Calculations on ScHfAg$_{4}$ (space group P4/mmm, No. 123) with PET-MAD-S 1.6 (machine-learned potential) yield a lowest optical phonon at the zone centre (negative if imaginary) of 81.10 cm⁻¹.
Calculations on Y2PdAg (space group Fm-3m) with vdW-DF2 yield a density of states within about 0.2 eV of the Fermi level of 0.789 states/eV per atom and a mean Fermi velocity of 4.915 10⁵ m/s.
Calculations on PdAl$_{2}$ (space group P-62m, No. 189) with LAK yield a formation energy of -0.50 eV/atom.
Calculations on ordered Zr$_{0.5}$Ti$_{0.5}$V$_{2}$Mo$_{3}$ (space group C2/m, No. 12) with SevenNet-0 (machine-learned potential) yield a transverse speed of sound in a polycrystal of 1.729 km/s and an elastic Debye temperature of 234.8 K.